Simulation summary

amorphous In-Ga oxide (In:Ga = 1:1), Ga atom (bonded to 4 O; 3.72 Å from the defect) at an O vacancy (charge 0; the missing O was bonded to 3 In; nearest metals In at 1.8 Å, In at 2.0 Å, In at 2.0 Å, Ga at 3.2 Å and In at 3.6 Å) by LAK on r²SCAN geometries (remark: such values missed their lab check; a learned potential made the glass) → quadrupole coupling C_Q of ⁷¹Ga 18.5 MHz
the gas-phase dissociative electron attachment e⁻ + InMeI → InI⁻ + CH3 by PBE0-D3(BJ)//ωB97X-D3(BJ) (remark: not checked against measurements) → thermochemical threshold energy at 0 K -0.03 eV
SiO<sub>2</sub> film on the Si(001) substrate in model 3, O atom (bonded to 2 Si at 1.61 to 1.68 Å with an angle of 134°; 3.3 Å from the defect's centre; 0.8 Å into the amorphous SiO2 from the interface) at a Si dangling bond (backed by three Si) (charge -1; 0.6 Å into the Si from the interface) in a stack by HSE06 ΔSCF (remark: atoms' shifts narrowly missed their lab check; one small model of the interface) → core-level O 1s binding-energy shift (relative to the same atom without the defect) -0.59 eV
polar orthorhombic (Pca21) Hf0.5Zr0.5O2 with Al on 6.25% of the cation sites and compensating vacancies on 1.56% of the O sites, (111) film at 0% biaxial strain, one quasi-random Hf15Zr15Al2O63 cell, uniform polarization reversal through the tetragonal structure by r²SCAN+rVV10 (remark: this method missed its lab check; the tetragonal structure is distorted; real films switch at far lower fields) → intrinsic coercive field from the path's steepest slope (forward) 7.8 MV/cm, intrinsic coercive field from the path's steepest slope (backward) 5.2 MV/cm
a-InZnO (In:Zn = 1:3), Zn atom (bonded to 4 O; 3.31 Å from the defect) at interstitial H (charge -1; as a hydroxyl; nearest metals Zn at 2.3 Å, Zn at 2.5 Å, Zn at 2.6 Å, In at 2.7 Å and Zn at 3.0 Å) by HSE06 on r²SCAN geometries (remark: such values missed their lab check; a learned potential made the glass; it may ionize in a larger cell; metals trap two of the electrons, and in HSE06 such forms are almost never as stable as charge +1) → quadrupole coupling C_Q of ⁶⁷Zn 22.6 MHz
hydroxylated ZrO<sub>2</sub>(-111) in the monoclinic phase, with 4.5 bridging OH/nm², reaction O-H* + Ru(tmm)(CO)3 → O-Ru(CO)3(tmm·H)* (Ru(tmm)(CO)3 = tricarbonyl(trimethylenemethane)ruthenium) at a full inhibitor layer of butanethiol (bound by BuSH + OH* → C4H9S* + H2O; 3.0 per nm²), less one molecule per cell,, A = 1.33 nm² per cell by ωB97M-V//r²SCAN+rVV10 (remark: not checked against measurements; other bonds change too) → reaction energy (from the separated reactants to the adsorbed products) -0.32 eV
Ru(CH<sub>2</sub>C(CH)CH<sub>2</sub>)(C<sub>6</sub>H<sub>6</sub>)(ads) → Ru(C<sub>6</sub>H<sub>6</sub>)(ads) + CH<sub>2</sub>C(CH)CH<sub>2</sub>(ads) on Ru(0001) by harmonic transition-state theory on rev-vdW-DF2 (remark: this method missed its lab check on barriers) → log10 of the forward rate constant in s⁻¹ (200 °C) 9.6, log10 of the forward rate constant in s⁻¹ (300 °C) 10.2, log10 of the forward rate constant in s⁻¹ (400 °C) 10.6, log10 of the backward rate constant in s⁻¹ (300 °C, per site at unit coverages) 9.6
dissociative electron attachment to gas-phase SeO(OH) yielding Se(OH)⁻ + O by ωB97M-V//ωB97X-D3(BJ) (remark: not checked against measurements) → thermochemical threshold energy at 0 K 2.32 eV
amorphous InGaZnO4, In atom (bonded to 5 O; 3.24 Å from the defect) at interstitial H (charge -1; as H on metal; nearest metals Ga at 1.8 Å, In at 2.0 Å, Zn at 2.3 Å, Ga at 2.9 Å and In at 3.2 Å) by r2SCAN meta-GGA (remark: such values missed their lab check, which had only other elements; a learned potential made the glass; usually not the lowest form at this charge; includes a lasting rearrangement of the glass) → quadrupole coupling C_Q of ¹¹⁵In 200 MHz, field-gradient asymmetry η 0.33
TaSi2 (P6222), Co migration by the vacancy mechanism, on Ta's site, paired with a vacancy of Ta by r2SCAN meta-GGA (remark: this method missed its lab check; an upper bound; a lower path may be missing) → activation energy of diffusion at a fixed vacancy concentration 5.19 eV
cubic gallium arsenide, point defect Al<sub>Ga</sub> by DD-RSH-CAM → only stable charge 0.00 e
diamond-cubic germanium (Fd-3m), point defect Ru<sub>Ge</sub>, uncharged by DFT (PBEsol) (remark: from a small supercell, whose images affect the defect strongly; the host's gap nearly or wholly closes in this functional; sensitive to a small gap between the defect's levels) → on-site force constant of Ru (in any direction) 16.7 eV/Å²